Q: What does GGA-PBEsol give for the (101) facet of MoNi (P4/mmm) (8.6 Å film)?
A: The ⟨dNN⟩ is 2.542 angstrom, the slab thickness d between the centres of the outermost atoms is 6.304 angstrom and the minimum interatomic distance is 2.530 angstrom.

Q: What does GGA-PBE give for the (112̄0) facet of ordered Sr₀.₅Ca₀.₅CuSb (P3̄m1) (4.5 Å film)?
A: The ⟨dNN⟩ is 2.689 angstrom, the slab thickness d between the centres of the outermost atoms is 2.558 angstrom and the minimum interatomic distance is 2.547 angstrom.

Q: What does GGA-PBE give for the (101̄0) facet of Hf₃CN₂ (P3̄m1) (5.6 Å film)?
A: The ⟨dNN⟩ is 2.075 angstrom, the slab thickness d between the centres of the outermost atoms is 4.212 angstrom and the minimum interatomic distance is 2.026 angstrom.

Q: What does PBE+D3(BJ) give for a 2D form of LaNbN₂Cl₂ (R3m) (1 layer)?
A: The ⟨dNN⟩ is 2.322 angstrom, the thickness between the outermost atoms is 6.362 angstrom and the unit-cell parameter a is 3.766 angstrom.

Q: What does PBE+D3(BJ) give for a 2D form of Mn₂FeO₆ (Cmce) (1 layer) (remark: not the ground state)?
A: The ⟨dNN⟩ is 1.905 angstrom, the thickness between the outermost atoms is 1.931 angstrom and the unit-cell parameter a is 4.942 angstrom.

Task: estimate the GGA-PBEsol result for the (112̄0) facet of tantalum monophosphide (P6̄m2) (11.5 Å film).
Answer: ⟨dNN⟩ 2.491 angstrom, slab thickness d between the centres of the outermost atoms 9.975 angstrom and minimum interatomic distance 2.451 angstrom

Q: What does GGA-PBEsol give for the (100) facet of Ca₂Au₂Pb (P4/mbm) (4.0 Å film)?
A: The ⟨dNN⟩ is 2.938 angstrom, the slab thickness d between the centres of the outermost atoms is 2.191 angstrom and the minimum interatomic distance is 2.906 angstrom.

Q: What does GGA-PBEsol give for a (110) film of ScN (about 10 Å thick, with Ta for the outermost Sc)?
A: The ⟨dNN⟩ is 2.137 angstrom, the thickness between the outermost atoms is 7.748 angstrom and the minimum distance d_min from a substitution site to any atom in the rest of the slab is 2.062 angstrom.